We ran DFT (r2SCAN) on LiTaO2 (P63/mmc) and found that its calculated energy gap is 2.00 eV. When Ba<sub>3</sub>Ge<sub>2</sub>Si<sub>2</sub> (No. 71) (at 4.5 GPa) is calculated with DFT (LDA), the near-Fermi-level density of states (DOS, window half-width ≈ 0.2 eV) is 0.555 states/eV per atom. When CdZn<sub>2</sub>S<sub>2</sub>Se (No. 160) is calculated with Stillinger-Weber (force field), the volume per atom is 22.2 Å3/atom. When Cd<sub>4</sub>MgSe<sub>5</sub> (No. 82) is calculated with MACE-MPA-0 (machine-learned potential), the lowest zone-centre optic mode frequency (negative when imaginary) is 45.47 cm^-1. When ScHI<sub>2</sub> (No. 160) (+4.5% shear strain between [1-100] and [0001]) is calculated with HSE03 (remark: doubtful), the CBM effective mass is 1.01 m0. We ran DFT (r2SCAN) on NaAgZnSnS<sub>4</sub> (No. 82) and found that its calculated energy gap is 1.35 eV. We ran DFT (LDA) on BaB<sub>2</sub>O<sub>3</sub>F<sub>2</sub> (No. 157) (remark: doubtful) and found that its CBM effective mass is 0.50 m0. When NbV<sub>8</sub>Mo (No. 12) is calculated with MACE-MPA-0 (machine-learned potential), the shear modulus (VRH average) is 36.67 GPa, the isotropic Young's modulus in the Voigt–Reuss–Hill (VRH) scheme is 103.2 GPa, the VRH Poisson's ratio is 0.407, the speed of sound (longitudinal, polycrystalline) is 5.783 km s⁻¹, the transverse acoustic velocity v<sub>T</sub> in polycrystalline form is 2.288 km s⁻¹ and the θ<sub>D</sub> from elastic constants is 319.2 K.